Computed values

LAK on r2SCAN geometries gives a Ga atom (neighbours O at 1.80, 1.92 and 1.92 Å; H at 1.55 Å; nearest metal Ga at 2.85 Å; 1.55 Å from the defect) at an O vacancy holding one H (charge -1; as H on metal; the missing O was bonded to 2 In and 1 Ga; nearest metals In at 1.9 Å, In at 1.9 Å, Ga at 1.9 Å, In at 3.3 Å and Ga at 3.5 Å) in amorphous In-Ga-O with In:Ga = 1:2 (remark: such values missed their lab check; a learned potential made the glass; metals trap two of the electrons, and in HSE06 such forms are almost never as stable as charge +1) a ⁷¹Ga quadrupolar coupling constant C_Q of 32.8 MHz and a quadrupole asymmetry parameter η of 0.72.